{"formula": "Ag2TaNbO6", "sg": "R3", "case": "+3% biaxial strain in the (0001) plane", "xc": "DFT-PBE", "volume [Å^3/atom]": 13}
{"formula": "Bi1 Ni2 Sb1 Y2", "sg": "R3m, #160", "case": "(0001) biaxial strain, ε = -1.5%", "xc": "DFT-PBEsol", "volume [Å^3/atom]": 21}
{"formula": "ordered In0.5Ga0.5P", "sg": "P3m1, #156", "case": "under uniaxial strain of -3% in the [1-100] direction", "xc": "PET-MAD-S 1.6 (machine-learned potential)", "volume [Å^3/atom]": 23}
{"formula": "Li4 O6 Sb1 V1", "sg": "C2, #5", "xc": "DFT-PBE", "volume [Å^3/atom]": 10}